{"formula": "LiCaCu2Cl6", "sg": "P-1, #2", "xc": "r2SCAN+U", "opposite-spin valence band edge below the VBM [eV]": 0.49, "spin splitting between the conduction band edges [eV]": 4.09}
{"formula": "NiFe5O8", "sg": "C2/m, #12", "xc": "r2SCAN+U", "opposite-spin valence band edge below the VBM [eV]": 0.99, "spin splitting between the conduction band edges [eV]": 0.70}
{"formula": "CaMoF6", "sg": "R-3, #148", "xc": "r2SCAN+U", "opposite-spin valence band edge below the VBM [eV]": 3.08, "spin splitting between the conduction band edges [eV]": 1.13}
{"formula": "MgFe3O(PO4)3", "sg": "P2_1/m, #11", "xc": "r2SCAN+U", "opposite-spin valence band edge below the VBM [eV]": 0.05, "spin splitting between the conduction band edges [eV]": 0.58}
{"formula": "Na2CePuBr8", "sg": "P2/m, #10", "xc": "r2SCAN+U", "opposite-spin valence band edge below the VBM [eV]": 1.12, "spin splitting between the conduction band edges [eV]": 1.33}
{"formula": "C6H20CuN4O6", "sg": "P-1", "xc": "r2SCAN+rVV10", "opposite-spin valence band edge below the VBM [eV]": 0.47, "spin splitting between the conduction band edges [eV]": 1.04}
{"formula": "Cu2NiV3(PO4)6", "sg": "P1", "xc": "r2SCAN+U", "opposite-spin valence band edge below the VBM [eV]": 0.55, "spin splitting between the conduction band edges [eV]": 1.62}
{"formula": "perovskite CuSeO3", "sg": "Pnma", "xc": "DFT-r2SCAN", "opposite-spin valence band edge below the VBM [eV]": 0.19, "spin splitting between the conduction band edges [eV]": 3.17}
{"formula": "C13H11CuN3O6", "sg": "P-1, #2", "xc": "r2SCAN+rVV10", "opposite-spin valence band edge below the VBM [eV]": 0.22, "spin splitting between the conduction band edges [eV]": 0.64}
{"formula": "TlBiMnF6", "sg": "P-31c, #163", "xc": "r2SCAN+U", "opposite-spin valence band edge below the VBM [eV]": 1.01, "spin splitting between the conduction band edges [eV]": 0.04}
{"formula": "NaAg2CrBr6", "sg": "R3", "xc": "r2SCAN+U+rVV10", "opposite-spin valence band edge below the VBM [eV]": 0.03, "spin splitting between the conduction band edges [eV]": 1.51}
{"formula": "BaRhF6", "sg": "R-3", "xc": "DFT-r2SCAN", "opposite-spin valence band edge below the VBM [eV]": 0.28, "spin splitting between the conduction band edges [eV]": 2.16}
{"formula": "GaCrAsO6", "sg": "P4_2nm, #102", "xc": "r2SCAN+U", "opposite-spin valence band edge below the VBM [eV]": 0.24, "spin splitting between the conduction band edges [eV]": 1.90}
{"formula": "Rb3Sc2CrS6", "sg": "C2/m, #12", "xc": "DFT-r2SCAN", "opposite-spin valence band edge below the VBM [eV]": 0.03, "spin splitting between the conduction band edges [eV]": 0.10}
{"formula": "Ca2U2O7", "sg": "P-1, #2", "xc": "r2SCAN+U", "opposite-spin valence band edge below the VBM [eV]": 1.26, "spin splitting between the conduction band edges [eV]": 0.52}
{"formula": "Cu3Cr2O8", "sg": "P-1, #2", "xc": "r2SCAN+U", "opposite-spin valence band edge below the VBM [eV]": 1.14, "spin splitting between the conduction band edges [eV]": 1.26}
{"formula": "RbTl2V3F12", "sg": "R-3m", "xc": "r2SCAN+U", "opposite-spin valence band edge below the VBM [eV]": 2.34, "spin splitting between the conduction band edges [eV]": 1.32}
{"formula": "Li3Ce2PuS6", "sg": "C2/m, #12", "xc": "DFT-r2SCAN", "opposite-spin valence band edge below the VBM [eV]": 2.02, "spin splitting between the conduction band edges [eV]": 0.59}
{"formula": "CsZnCrTe3", "sg": "P2_1/m, #11", "xc": "r2SCAN+rVV10", "opposite-spin valence band edge below the VBM [eV]": 0.16, "spin splitting between the conduction band edges [eV]": 0.99}
{"formula": "Y4NiCr3O12", "sg": "P-1, #2", "xc": "r2SCAN+U", "opposite-spin valence band edge below the VBM [eV]": 0.16, "spin splitting between the conduction band edges [eV]": 1.57}
{"formula": "RaUBr6", "sg": "Cc", "xc": "r2SCAN+rVV10", "opposite-spin valence band edge below the VBM [eV]": 1.34, "spin splitting between the conduction band edges [eV]": 0.91}
{"formula": "Gd(SeO3)F", "sg": "P-1, #2", "xc": "DFT-r2SCAN", "opposite-spin valence band edge below the VBM [eV]": 0.06, "spin splitting between the conduction band edges [eV]": 0.22}
{"formula": "Na3Mn2US6", "sg": "C2/m, #12", "xc": "DFT-r2SCAN", "opposite-spin valence band edge below the VBM [eV]": 0.00, "spin splitting between the conduction band edges [eV]": 0.34}
{"formula": "C22H18CuLu2N2O18", "sg": "P-1, #2", "xc": "r2SCAN+rVV10", "opposite-spin valence band edge below the VBM [eV]": 0.34, "spin splitting between the conduction band edges [eV]": 0.55}